Computed values

| compound | space group | method | remark | density of electronic states g(E) within roughly 0.2 eV on either side of the Fermi level [states/eV per atom] |
|---|---|---|---|---|
| CuIn₄Pd | P4/mmm | r²SCAN | doubtful | 0.317 |